CoCr2B2 (space group Immm, orthorhombic) / r²SCAN / largest spin moment within a sphere 1.35 μB